Computed values

compound	space group	system	theory	remark	result
a-InGaZnO (In:Ga:Zn = 1:1:2)	-	O atom (bonded to 2 Ga and 1 Zn; 2.95 Å from the defect) at an O vacancy (charge +2; the missing O was bonded to 1 Ga and 2 Zn; nearest metals Zn at 2.4 Å, Zn at 2.5 Å, Ga at 3.0 Å, Zn at 3.6 Å and Zn at 3.6 Å)	LAK on r²SCAN geometries	such values missed their lab check; a learned potential made the glass	C_Q(¹⁷O) 3.70 MHz
Au2InGa2	P63/mmc	-	DFT-r2SCAN	not checked against measurements	Au s-state weight in the summed PDOS at EF 3 %; Au p contribution to the projected density of states at the Fermi level 5 %; Au d-state weight in the summed PDOS at EF 11 %; In s-state weight in the summed PDOS at EF 5 %; In p contribution to the projected density of states at the Fermi level 21 %; Ga s-state weight in the summed PDOS at EF 10 %
Si dangling bond (three C back bonds) near the interface of SiO2 with the polar faces of 4H-SiC	-	0.8 Å into the 4H-SiC from interface 1, the Si face, (0001), of 4H-SiC against SiO2, total charge 0, reaction: Si-H → bare Si + H in a nearby bond	DFT-HSE06	one path at one site in one model; the bonds that change differ from those named; an end point may not be fully relaxed; the reactants have a lower arrangement; a lower spin state wasn't relaxed; this method missed its lab check	ETS − EIS 4.03 eV
5-layer stack of WS2 in AbA BcB CaC BcB CaC stacking	-	registry given bottom first, anions in caps	HSE06 on r²SCAN+rVV10 geometries	not checked against measurements	vacuum-aligned CBM at K (top-side vacuum reference) -3.896 eV; contribution of layer 1 from the bottom to the conduction band minimum 100 %; contribution of layer 2 from the bottom to the conduction band minimum 0.00 %; contribution of layer 3 from the bottom to the conduction band minimum 0.00 %; contribution of layer 4 from the bottom to the conduction band minimum 0.00 %; contribution of layer 5 from the bottom to the conduction band minimum 0.00 %
monoclinic (P21/c) HfO2 with Al on 12.5% and Ti on 6.25% of cation sites and compensating vacancies on 3.12% of O sites	-	fully relaxed, single Hf26Al4Ti2O62 SQS	DFT (LDA)	not checked against measurements	short lattice constant of the pseudocubic cell 5.010 angstrom; middle pseudocubic lattice parameter 5.049 angstrom; largest pseudocubic lattice parameter 5.198 angstrom
gas-phase ion-pair formation e⁻ + AuCl(PMe3) → AuCl⁻ + PMe3⁺ + e⁻	-	-	B2GP-PLYP-D3(BJ)//ωB97X-D3(BJ)	not checked against measurements	reaction threshold energy from thermochemistry at 0 K 8.85 eV
amorphous InGaZnO4 of low density (5.24 g/cm³)	-	In atom (bonded to 5 O at 2.06 to 2.27 Å), defect-free, quenched sample 4	HSE06 on r²SCAN geometries	such values missed their lab check, which had only other elements; a learned potential made the glass	¹¹⁵In quadrupolar coupling constant C_Q -246 MHz
decomposition SiClF3* → SiClF2* + F* over Si-terminated IrSi(011), indexed with b < a < c	-	-	rev-vdW-DF2	-	TS Si···F distance (bond cleavage) 1.70 angstrom; transition-state imaginary-mode wavenumber with immobile slab atoms, sign dropped 123 cm-1; total net Bader charge of the adsorbed species in the TS geometry -0.32 e; ZPE(TS) − ZPE(reactant state) -0.03 eV
4-layer MoSe2 slab with the stacking sequence AbA/BaB/AcA/CaC	-	registry given bottom first, anions in caps	r²SCAN+rVV10	not checked against measurements	difference in mean electrostatic potential at the atomic sites (layer 2 minus layer 1, counted from the bottom) 7.0 mV; Δne transferred upwards from layer 1 to layer 2 -0.10 ×10¹² cm⁻²; difference in mean electrostatic potential at the atomic sites (layer 3 minus layer 2, counted from the bottom) -47.8 mV; Δne transferred upwards from layer 2 to layer 3 1.52 ×10¹² cm⁻²; difference in mean electrostatic potential at the atomic sites (layer 4 minus layer 3, counted from the bottom) -8.7 mV; Δne transferred upwards from layer 3 to layer 4 0.08 ×10¹² cm⁻²
H2S on the clean WC(0001) surface, W-terminated	-	coverage 1.14 per nm², reacted: split into S (on W) and 2 × H (on W), 2 S-H bonds opened	r²SCAN+rVV10	this method missed its lab check; other products may be lower	reaction energy for chemisorption from the gas, with reaction at the surface (negative = exothermic) -5.58 eV
gas-phase reaction Ru(tfac)2 → Ru(tfac) + tfac	-	tfac: trifluoroacetylacetonato	PBE0-D3(BJ)	-	reactant Ru-O distance to the leaving group 1.997 angstrom; Wiberg-Mayer bond order to the leaving group (total) 0.90; net Bader charge on the leaving group in the reactant -0.65 e; ΔE_elec for dissociation into unrelaxed fragments 521 kJ/mol
adsorbate-free Si(001)-(2x1)	-	band of the Si-H stretch of SiH bonded to Ge and two Si (one mode per cell) at the reacting site after the step SiH3CH3(g) → SiH2CH3* + H* (at the two atoms of one dimer (bare Si and bare Ge)), lateral cell size 2.4 nm²	DFT-PBEsol	not checked against measurements; the product may have lower forms	surface-normal component of the infrared intensity per cell 8.1 km/mol
α-quartz SiO2	P3221	Ge on Si's site next to interstitial O, charge -1, spin 1/2, about C1 symmetry, nucleus: Si with 4 O at 1.60 to 1.62 Å, 4.25 Å from the atom with the most spin	PBEsol on HSE06 geometries	-	N↑ − N↓ in the atom's Voronoi cell 0.000 electrons
the reaction Ti(CH3CH(CH3)O)(NH)* → Ti(CH3CH(CH3)OH)N* on N/Ti-terminated TiN(100)	-	-	harmonic transition-state theory on rev-vdW-DF2	this method missed its lab check on barriers	log10(kf/s⁻¹) at 200 °C -10.7; log10(kf/s⁻¹) at 300 °C -6.6; log10(kf/s⁻¹) at 400 °C -3.7; log10 kr (s⁻¹) for the reverse reaction at 300 °C 11.2
isolated neutral Si–Si atom pair	-	lowest-energy electronic solution found, vs. two non-interacting atoms	scalar-relativistic CCSD(T)	not checked against measurements	interaction potential at an internuclear distance of 1.5 Å 4.608 eV; interaction potential at an internuclear distance of 1.6 Å 1.667 eV; interaction potential at an internuclear distance of 1.8 Å -1.421 eV; interaction potential at an internuclear distance of 2 Å -2.786 eV
wurtzite-structure ZnO with 8.33% of its cation sites occupied by Sr	-	fully relaxed, single Zn44Sr4O48 SQS	DFT-HSE06	this method missed its lab check	calculated band gap Eg (counting any defect levels) 2.7 eV
amorphous HfO2 film surface carrying 6.7 fluorine atoms per nm²	-	reaction Hf(OCH3)* + F* + Si(CH3)3(OCH3)(g) → Hf(OCH3)2* + SiF(CH3)3(g) at a top Hf atom (originally bonded to 5 F and 1 O), lateral cell area of 1.19 nm²	r²SCAN+rVV10	not checked against measurements; one patch of a glass that a learned potential made; the surface is metastable, as it has a lower form	ligand uptake energy (negative = exothermic) -0.48 eV
(101)-oriented anatase-phase TiO2 with HBr adsorbed on its previously bare surface at an areal density of 5.2 nm⁻²	-	lateral cell area of 1.16 nm²	r²SCAN+rVV10	-	q_Br from Bader charge analysis, averaged over added Br with 1 Ti in the first coordination shell -0.53 e; d(Br-Ti), mean for added Br bonded to 1 Ti 2.441 angstrom
Co	P63/mmc	isolated [2-1-10] nanowire with a diameter of 0.61 nm, made, 7 atoms per unit cell	r²SCAN on rescaled PBEsol geometries	this method missed its lab check on elements' work functions	electron work function 4.32 eV
4H-SiC(0001):H	-	reaction CH4(g) + H* → CH3* + H2(g) (exchange with a surface group; the two bonds swap partners) at a surface Si atom, 0.98 nm² slab cell	r²SCAN+rVV10	not checked against measurements	Ea (relative to the adsorbed state) 3.34 eV; ETS relative to separated reactants 3.26 eV; Ea,rev (from adsorbed products) 3.11 eV; overall energy barrier including desorption (largest rise from any state to a later one) 3.34 eV
TiAl3	I4/mmm	Ag migration by the vacancy mechanism, on Al's site, paired with a vacancy of Al	PBEsol on r²SCAN geometries	the same calculation in r2SCAN missed its lab check	diffusion activation energy at constant vacancy concentration 0.86 eV
gas-phase reaction CH2CCHC(CH2)OH → CH2CCHCCH + H2O	-	-	ωB97M-V//PBE0-D3(BJ)	not checked against measurements	reaction enthalpy ΔrH at T = 298 K 133.1 kJ/mol
oxygen vacancy near the interface of (1-100)-oriented GaN with SiO2	-	1.4 Å deep in the a-SiO2 layer measured from interface 2, bonded to 2 Si	TASK	one site in one model; shallow levels aren't counted	most stable defect charge state with the Fermi energy at the valence-band maximum of GaN 2 e; stable charge state at the CBM of GaN 0.00 e
TaSi2	P6222	S on Si's site at the stacking fault on (0001), with a shift of 1/6[2-1-10]	PBEsol on r²SCAN geometries	not checked against measurements	segregation energy at the site closest to the fault plane (negative = bound) -0.249 eV; segregation energy at the lowest-energy site near the fault (negative = bound) -0.433 eV
reactant complex of the gas-phase ligand exchange CuCl + Al(N(CH3)2)3 → Cu(N(CH3)2) + Al(N(CH3)2)2Cl	-	spin singlet	r²SCAN-D4//ωB97X-D3(BJ)	not checked against measurements	enthalpy at 298 K with respect to the infinitely separated reactants -198.8 kJ/mol
dissociative attachment (e + Hf(NCO) → NCO⁻ + Hf, gas phase)	-	-	CCSD(T)//ωB97X-D3(BJ)	not checked against measurements; an atom's spin-orbit lowering may be too small	reaction threshold energy from thermochemistry at 0 K 1.74 eV
In2O3 in the amorphous state	-	In atom (bonded to 6 O; 3.74 Å from the defect) at an O vacancy holding one H (charge +1; as H on metal; the missing O was bonded to 3 In; nearest metals In at 1.9 Å, In at 2.0 Å, In at 2.9 Å, In at 3.6 Å and In at 3.7 Å)	HSE06 on r²SCAN geometries	such values missed their lab check, which had only other elements; a learned potential made the glass	¹¹⁵In quadrupolar coupling constant C_Q 117 MHz
180°-twisted PtSe2 bilayer shifted halfway from AbC AcB to AbC BaC stacking	-	εxx = εyy = +4%, atomic planes listed from the bottom, A/B/C for anions and a/b/c for cations	r²SCAN+rVV10	not checked against measurements	total energy relative to the AbC AcB stacking 31.25 meV per unit cell; vdW gap d_vdW (atomic plane to atomic plane) 2.970 angstrom
Heusler LiAg2In	-	monocrystalline with (001) top facet, current flow in the plane of that facet and normal to [110], zero surface specularity	r²SCAN + a Boltzmann size-effect model	not checked against measurements; its bulk resistivity comes from a calculation that missed its lab check	ρ(295 K) of a square wire, w = h = 5 nm 27.3 μΩ-cm; ρ(295 K) of a square wire, w = h = 10 nm 17.1 μΩ-cm; ρ(295 K) of a square wire, w = h = 20 nm 11.9 μΩ-cm
reaction Cu(CF3C(O)CC(CF3)O)(hfac)* → Cu(hfac)* + CF3C(O)CC(CF3)O* on Cu(111)	-	hfac: hexafluoroacetylacetonate	harmonic transition-state theory on rev-vdW-DF2	this method missed its lab check on barriers; the saddle has no imaginary mode on a rigid slab	log10(kf/s⁻¹) at 200 °C 10.8; log10(kf/s⁻¹) at 300 °C 11.1; log10(kf/s⁻¹) at 400 °C 11.2; common logarithm of the rate constant of the back reaction in s⁻¹ per site, at 300 °C and unit coverages 11.7
decomposition of chemisorbed or physisorbed CHNH to surface-bound CNH and H on Co/Si-terminated CoSi2(110)	-	-	r²SCAN+rVV10//rev-vdW-DF2	not checked against measurements	surface reaction energy ΔE, each adsorbate in its own cell 0.77 eV
single Ti atom on free-standing graphene with a six-atom vacancy (one ring removed) whose 6 edge atoms are substituted by N	-	-	RPBE on r²SCAN+rVV10 geometries	the same calculation in r2SCAN+rVV10 missed its lab check	binding energy at the global-minimum site with respect to the free atom, positive if bound 6.14 eV; lowest-energy-site energy with respect to an adatom on the pristine monolayer -5.02 eV